* Ag3GaMgZn(100) surface (P2_1/m), film thickness 7.4 Å: r2SCAN ⟨d_NN⟩ 2.769 angstrom, height difference between the highest and lowest nuclei in the film 5.987 angstrom, smallest interatomic separation 2.723 angstrom
* Pt2Si3Ta(010) surface (Pmc2_1), film thickness 9.3 Å: r2SCAN ⟨d_NN⟩ 2.441 angstrom, height difference between the highest and lowest nuclei in the film 7.864 angstrom, smallest interatomic separation 2.370 angstrom
* Ga2PdRu(110) surface (Fm-3m), film thickness 6.4 Å: r2SCAN ⟨d_NN⟩ 2.573 angstrom, height difference between the highest and lowest nuclei in the film 4.466 angstrom, smallest interatomic separation 2.520 angstrom
* Cd2STe (R3m), (11-20) surface, 8.7 Å film: r2SCAN ⟨d_NN⟩ 2.576 angstrom, height difference between the highest and lowest nuclei in the film 7.589 angstrom, smallest interatomic separation 2.484 angstrom
* AgCaSr(110) surface (C2/m), film thickness 4.0 Å: PBEsol ⟨d_NN⟩ 3.046 angstrom, height difference between the highest and lowest nuclei in the film 3.175 angstrom, smallest interatomic separation 2.861 angstrom
* Hf2TiO6 (P42/mnm), (001) surface, 4.7 Å film: HSE06 ⟨d_NN⟩ 1.970 angstrom, height difference between the highest and lowest nuclei in the film 2.900 angstrom, smallest interatomic separation 1.959 angstrom
* S5Se5Sn4Ta (Cm), 2D form, 1-layer slab: r2SCAN+D3(BJ) ⟨d_NN⟩ 2.575 angstrom, thickness t measured between outermost atomic centres 3.496 angstrom, lattice parameter a 3.682 angstrom, b lattice parameter 32.67 angstrom
* SiSrZn(11-20) surface (P6_3/mmc), film thickness 8.5 Å: r2SCAN ⟨d_NN⟩ 2.624 angstrom, height difference between the highest and lowest nuclei in the film 6.486 angstrom, smallest interatomic separation 2.321 angstrom
* Mg2Ga (P-62m), (10-10) surface, 4.7 Å film: r2SCAN ⟨d_NN⟩ 2.836 angstrom, height difference between the highest and lowest nuclei in the film 3.400 angstrom, smallest interatomic separation 2.751 angstrom
* O6SrTa2, slab cut parallel to the (010) plane, about 8 Å thick, orientation given in the ordered crystal's axes, with vanadium in place of the outermost tantalum: PBEsol ⟨d_NN⟩ 1.861 angstrom, thickness t measured between outermost atomic centres 5.940 angstrom, nearest-neighbour distance from a substitution site to the rest of the slab 1.633 angstrom
* CdAt2 (R-3m), sheet, 1 layer: HSE06+D3 ⟨d_NN⟩ 3.090 angstrom, thickness t measured between outermost atomic centres 3.569 angstrom, lattice parameter a 4.369 angstrom
* Al4LaNb2(100) surface (I4/mmm), film thickness 7.0 Å: r2SCAN ⟨d_NN⟩ 2.744 angstrom, height difference between the highest and lowest nuclei in the film 6.029 angstrom, smallest interatomic separation 2.648 angstrom
* RhY3(100) surface (Pnma), film thickness 7.1 Å: r2SCAN ⟨d_NN⟩ 2.717 angstrom, height difference between the highest and lowest nuclei in the film 6.281 angstrom, smallest interatomic separation 2.591 angstrom
* BeTe3Zn2(11-20) surface (P3m1), film thickness 8.4 Å: HSE06 ⟨d_NN⟩ 2.507 angstrom, height difference between the highest and lowest nuclei in the film 7.007 angstrom, smallest interatomic separation 2.377 angstrom
* Au2CuTa(110) surface (P4mm), film thickness 4.1 Å: r2SCAN ⟨d_NN⟩ 2.654 angstrom, height difference between the highest and lowest nuclei in the film 2.269 angstrom, smallest interatomic separation 2.586 angstrom
* Ir2PtTi3, slab cut parallel to the (101) plane, film thickness ca. 11 Å, Miller indices {301} in the underlying tetragonal lattice, Co substitution at the outermost Ir positions: PBEsol ⟨d_NN⟩ 2.551 angstrom, thickness t measured between outermost atomic centres 9.614 angstrom, nearest-neighbour distance from a substitution site to the rest of the slab 2.366 angstrom
* AlAu2Zr(10-10) surface (P6_3/mmc), film thickness 11.5 Å: r2SCAN ⟨d_NN⟩ 2.688 angstrom, height difference between the highest and lowest nuclei in the film 9.950 angstrom, smallest interatomic separation 2.569 angstrom
* Au4HfV(110) surface (P4/mmm), film thickness 7.4 Å: PBEsol ⟨d_NN⟩ 2.775 angstrom, height difference between the highest and lowest nuclei in the film 4.963 angstrom, smallest interatomic separation 2.679 angstrom
* In3S6Sb(010) surface (P2_1/m), film thickness 3.8 Å: r2SCAN ⟨d_NN⟩ 2.417 angstrom, height difference between the highest and lowest nuclei in the film 4.101 angstrom, smallest interatomic separation 2.346 angstrom
* RuZr5(110) surface (P4/mmm), film thickness 9.2 Å: r2SCAN ⟨d_NN⟩ 2.872 angstrom, height difference between the highest and lowest nuclei in the film 6.891 angstrom, smallest interatomic separation 2.690 angstrom
* GaRh3(111) surface (Pm-3m), film thickness 13.1 Å: r2SCAN ⟨d_NN⟩ 2.650 angstrom, height difference between the highest and lowest nuclei in the film 11.04 angstrom, smallest interatomic separation 2.634 angstrom
* B2Mn2Zr(100) surface (I4/mmm), film thickness 8.4 Å: r2SCAN ⟨d_NN⟩ 2.092 angstrom, height difference between the highest and lowest nuclei in the film 7.259 angstrom, smallest interatomic separation 1.666 angstrom
* AgO4PZn(100) surface (I-4), film thickness 7.7 Å: HSE06 ⟨d_NN⟩ 1.687 angstrom, height difference between the highest and lowest nuclei in the film 7.151 angstrom, smallest interatomic separation 1.498 angstrom
* In2MgRh3(10-10) surface (P-3m1), film thickness 7.7 Å: r2SCAN ⟨d_NN⟩ 2.668 angstrom, height difference between the highest and lowest nuclei in the film 6.500 angstrom, smallest interatomic separation 2.610 angstrom